Calculated properties

compound; symmetry; method; result
ordered Mg0.25Hg0.75Te; No. 31; r²SCAN+rVV10; "Hg 5d electron count per atom (filled states) 10; DOS-weighted average of E − E_VBM over occupied Hg 5d states -6.82 eV; Te 5s electron count per atom (filled states) 1.9; DOS-weighted average of E − E_VBM over occupied Te 5s states -11.07 eV; Te 5p electron count per atom (filled states) 5.0; DOS-weighted average of E − E_VBM over occupied Te 5p states -2.18 eV"
Ga2Sn5Y4; No. 10; r²SCAN; "Sn 5s electron count per atom (filled states) 1.3; occupied Sn 5s band center relative to the Fermi level -7.67 eV; Sn 5p electron count per atom (filled states) 2.8; occupied Sn 5p band center relative to the Fermi level -2.97 eV"
C18H13F3INO2; No. 2; r²SCAN+rVV10; "N 2p electron count per atom (filled states) 3.4; DOS-weighted average of E − E_VBM over occupied N 2p states -3.84 eV; I 5p electron count per atom (filled states) 4.9; DOS-weighted average of E − E_VBM over occupied I 5p states -1.68 eV; F 2p electron count per atom (filled states) 5.1; DOS-weighted average of E − E_VBM over occupied F 2p states -6.47 eV"
VMn4Co10Si5; R-3m; r²SCAN; "V 3d electron count per atom (filled states) 4.0; occupied V 3d band center relative to the Fermi level -2.96 eV; Mn 3d electron count per atom (filled states) 5.8; occupied Mn 3d band center relative to the Fermi level -2.58 eV; Co 3d electron count per atom (filled states) 8.0; occupied Co 3d band center relative to the Fermi level -2.39 eV"
NiAuGa; C2/m; r²SCAN; "Ni 3d electron count per atom (filled states) 8.9; occupied Ni 3d band center relative to the Fermi level -1.82 eV; Au 5d electron count per atom (filled states) 9.6; occupied Au 5d band center relative to the Fermi level -5.13 eV; Ga 4s electron count per atom (filled states) 1.4; occupied Ga 4s band center relative to the Fermi level -7.16 eV"
Ge4V3Zr2; No. 62; r²SCAN; "Ge 4p electron count per atom (filled states) 3.0; occupied Ge 4p band center relative to the Fermi level -3.68 eV"
La2Pd3Si; No. 25; r²SCAN; "Si 3p electron count per atom (filled states) 2.8; occupied Si 3p band center relative to the Fermi level -2.62 eV"
La2CoGaBi; P4/mmm; r²SCAN+rVV10; "Ga 4s electron count per atom (filled states) 1.3; occupied Ga 4s band center relative to the Fermi level -6.48 eV; Ga 4p electron count per atom (filled states) 1.9; occupied Ga 4p band center relative to the Fermi level -2.43 eV; Bi 6s electron count per atom (filled states) 1.6; occupied Bi 6s band center relative to the Fermi level -10.72 eV"